Calculated properties

With r2SCAN+rVV10, we obtain for an unsupported 5-cation-layer HfO₂ (1̄11) slab cleaved from the monoclinic P21/c phase (under +1.5% biaxial strain, clean surfaces) (remark: not checked against measurements; the k-mesh can miss a band edge) an electron affinity measured from the bulk E_C to the mean of the two surface vacuum levels of 2.60 eV.

With one-shot HSE06 on r2SCAN+rVV10 orbitals and geometries, we obtain for a free-standing (100) film of 5 cation layers cut from monoclinic (P21/c) ZrO2 (bare) (remark: not checked against measurements; the k-mesh can miss a band edge) a bulk-based electron affinity of the surface with the higher vacuum level of 3.19 eV and a depth of the bulk conduction band minimum below vacuum on the lower-vacuum-level side of 2.92 eV.

With r2SCAN+rVV10, we obtain for an unsupported (011) nanosheet comprising 6 cationic layers of orthorhombic Pca21-Hf₀.₅Zr₀.₅O₂ (polar along c, Hf and Zr ordered in alternate layers, positive face with 3 adsorbed H₂O minus 1 H⁺, negative face with 3 adsorbed H₂O plus 1 H⁺, all per 37 Å²) (remark: not checked against measurements; some molecules are loosely bound and turn easily; sensitive to the arrangement of H; the k-mesh can miss a band edge) an electron affinity χ of the positively poled surface, referenced to the bulk conduction band minimum of 1.86 eV and a bulk-based EA of the negatively polarized surface of 2.16 eV.